Calculated properties

Rb$_3$AuI$_2$ (#139), (100) surface, thickness t = 10.2 Å | hybrid DFT (HSE06) | theoretical smallest direct gap: 3.378 eV
Hf3Ru2Ni (P4/mmm), (110) surface, 4.5 Å film | hybrid DFT (HSE06) | theoretical band gap: 0.00 eV
Y$_2$Ga$_2$Se (#166), (11-20) surface, thickness t = 6.1 Å | DFT (r2SCAN) | workfunction: 3.74 eV
La$_2$Ru$_2$Ga$_2$C, (100)-oriented slab, ~13 Å thick, indexed on the ordered crystal's axes, outermost Ga replaced by Si | hybrid DFT (HSE06) | theoretical band gap: 0.00 eV
Ca$_5$PdAg$_4$ (#123), (101) surface, thickness t = 10.6 Å | DFT (r2SCAN) | workfunction: 3.18 eV
ordered In$_{0.6}$Ga$_{0.4}$P$_{0.2}$Sb$_{0.8}$ (#160), (11-20) surface, thickness t = 8.8 Å | hybrid DFT (HSE06) (remark: doubtful: it includes the strain energy of another functional's geometry) | E$_{surf}$: 0.33 J/m²
Pd2CuAs (Fm-3m), Li substituting for Cu, 1 in 8 | DFT (r2SCAN) | length of lattice vector a: 6.125 Å | ⟨d⟩ from the doped site to its 8 NNs: 2.681 Å | relative variation of the volume per atom: -0.050 %
hexagonal perovskite Ba$_3$LaRu$_2$O$_9$, point defect $\mathrm{N_{O}}$ (6-fold site), sublattice concentration 1/18 | N12 | total spin magnetic moment of the cell: 4.999 μB | maximum site-projected spin moment: 0.978 μB
Ti4IrAu (P4/mmm) | DFT (r2SCAN) | DOS near E$_F$ (about ±0.4 eV): 0.521 states/eV per atom
CuSiO$_3$ (#51), point defect $\mathrm{Au_{Cu}}$, sublattice concentration 1/6 | MN12-SX (remark: not the ground state) | theoretical energy of the lowest unoccupied state relative to the highest occupied state: 2.231 eV | total spin magnetic moment of the cell: 5.999 μB | maximum site-projected spin moment: 0.771 μB
ZrCu$_2$Ga (#225), point defect $\mathrm{Si_{Ga}}$, sublattice concentration 1/8 | r2SCAN+D3(BJ)-ATM | substitution energy E$_{sub}$: 0.51 eV
YZrZn$_2$ (#123) | MACE-MPA-0 (machine-learned potential) | elastic stiffness coefficient c$_{44}$: 50.59 GPa | ν$_{VRH}$: 0.306 | isotropic aggregate V$_P$: 4.213 km s⁻¹ | transverse wave speed c$_T$ in a polycrystalline solid: 2.226 km s⁻¹ | elastic Debye temperature θ$_D$: 271.1 K